Calculated properties

At the HSE06 level, In substituting for Hg in AgHg2AlSe4 (I-42m, no. 121) (site fraction 1/8) (remark: doubtful: it includes the strain energy of another functional's geometry) shows a substitution energy of 0.08 eV. At the TM level, W substituting for Nb (site 1 of 2) in Nb4ZnAlC2 (P-6m2, no. 187) (site fraction 1/16) (remark: doubtful: it includes the strain energy of another functional's geometry) shows a substitution energy of 1.03 eV. At the r²SCAN+rVV10 level, P substituting for Ni in trirutile-type NiTa2O6 (site fraction 1/4) shows a substitution energy of 1.96 eV. According to BLYP, Ir substituting for Ti in Cr3Si-type Ti3Pt (site fraction 1/24) (remark: doubtful: it includes the strain energy of another functional's geometry) has a substitution energy of -1.28 eV. According to LDA, Ge substituting for As (site 4 of 4) in In2GaPAs2 (Pm, no. 6) (site fraction 1/8) (remark: doubtful: it includes the strain energy of another functional's geometry) has a substitution energy of 1.09 eV. At the HSE06 level, N substituting for C (next to 3 Si and 1 Ti) in NbTi2SiC4 (P3m1, no. 156) (site fraction 1/16) (remark: doubtful: it includes the strain energy of another functional's geometry) shows a substitution energy of -1.18 eV. At the LDA level, Ca substituting for Sc (8-fold site) in Sc5Si3 (P63/mcm, no. 193) (site fraction 1/30) (remark: doubtful: it includes the strain energy of another functional's geometry) shows a substitution energy of 1.34 eV. At the PET-OMat-S (machine-learned potential) level, Bi substituting for Ge in Ta4AlGe (I422) (1 in 4) shows a substitution energy of 3.44 eV. According to r²SCAN+SOC, Zr substituting for La (3-fold site) in La7Pt2Te2 (Imm2) (1 in 21) (remark: doubtful: it includes the strain energy of another functional's geometry) has a substitution energy of 1.62 eV. According to PET-OMat-S (machine-learned potential), Mn substituting for Nb in CrTa2NbC4 (R3m) (1 in 4) has a substitution energy of 1.85 eV. At the PET-OMat-S (machine-learned potential) level, Co substituting for Ni in MnNi2Zn (Fm-3m) (1 in 16) shows a substitution energy of 0.21 eV. At the r²SCAN+SOC level, Pt substituting for Sn in RuSn2 (I4/mcm, no. 140) (site fraction 1/16) (remark: doubtful: it includes the strain energy of another functional's geometry) shows a substitution energy of 0.66 eV. According to HSE06, K substituting for La (site 1 of 2) in cubic La2O3 (Ia-3, no. 206) (site fraction 1/16) (remark: doubtful: it includes the strain energy of another functional's geometry) has a substitution energy of 10.40 eV. At the BEEF-vdW level, N substituting for H in perovskite LiNiH3 (site fraction 1/24) (remark: doubtful) shows a substitution energy of 1.93 eV. According to r²SCAN+D3(BJ)-ATM, Au substituting for Pd (site 3 of 3) in La2Pd4GaAs3 (C222, no. 21) (site fraction 1/12) has a substitution energy of 0.75 eV. According to r²SCAN+rVV10, As substituting for Se (site 1 of 2) in Ta2WSe2Te4 (P3m1) (1 in 8) (remark: doubtful: the cells may differ in a second way, such as a distortion that only some of them made, so their differences needn't come from the stated change) has a substitution energy of 1.07 eV. According to r²SCAN+D3(BJ), Bi substituting for S (site 2 of 2) in Hf2TaS4Se2 (P-3m1, no. 164) (site fraction 1/16) has a substitution energy of 3.65 eV. At the HSE06 level, W substituting for vanadium in A15 V3As (site fraction 1/24) (remark: doubtful: it includes the strain energy of another functional's geometry) shows a substitution energy of 0.90 eV. According to MACE-MPA-0 (machine-learned potential), Ir substituting for Rh (12-fold site) in Rh3CuGa4 (C2/m, no. 12) (site fraction 1/12) (remark: doubtful: it relaxed to a cell whose proportions differ from the given one's by over 8%) has a substitution energy of 0.51 eV. According to PBEsol, W substituting for Pb in galena (PbS) (Fm-3m, no. 225) (site fraction 1/16) has a substitution energy of 3.22 eV. According to r²SCAN+rVV10+SOC, Hf substituting for Pb in β-PbO (site fraction 1/16) (remark: doubtful: it includes the strain energy of another functional's geometry) has a substitution energy of -2.84 eV. According to PET-OMat-S (machine-learned potential), Si substituting for Ge (site 1 of 3) in La2Pt3HfGe4 (C222, no. 21) (site fraction 1/12) has a substitution energy of -0.39 eV. According to TM, Be substituting for Bi (6-fold site) in BiNbO4 (P-1, no. 2) (site fraction 1/4) (remark: doubtful: it includes the strain energy of another functional's geometry) has a substitution energy of 0.07 eV. According to MACE-MPA-0+D3(BJ) (machine-learned potential), Se substituting for O (next to 4 Mg and 2 Zn) in ordered Mg0.5Zn0.5O (P2/m, no. 10) (site fraction 1/16) (remark: doubtful) has a substitution energy of 6.03 eV. According to PET-OMAD-S (machine-learned potential), Sb substituting for Ge in Ta2V2GeSi (P4mm) (1 in 4) has a substitution energy of 1.48 eV. According to PET-OMat-S (machine-learned potential), In substituting for Zn (site 3 of 3) in Ca2Zn4Ga3Si (P-4m2, no. 115) (site fraction 1/12) has a substitution energy of 0.41 eV. At the LDA level, Ca substituting for Ba in rhombohedral BaCN2 (site fraction 1/12) (remark: doubtful: it includes the strain energy of another functional's geometry) shows a substitution energy of -0.16 eV. At the AM05 level, W substituting for Zn in LiNbO3-type ZnSnO3 (R3c, no. 161) (site fraction 1/8) (remark: doubtful: it includes the strain energy of another functional's geometry) shows a substitution energy of 2.42 eV. At the r2SCAN level, Sn substituting for Ga in Sr3Ga3Ge2TaO14 (P321, no. 150) (site fraction 1/6) shows a substitution energy of 2.85 eV. According to LDA, Br substituting for S in GeS2 (P42/nmc, no. 137) (site fraction 1/16) has a substitution energy of 0.80 eV. According to PBEsol, B substituting for C (next to 6 Ti) in Ti3TaC2 (R-3m, no. 166) (site fraction 1/8) has a substitution energy of 1.15 eV. At the PET-OMat-S (machine-learned potential) level, Pd substituting for Pt in TaPt (P4/nmm) (1 in 16) shows a substitution energy of 0.45 eV.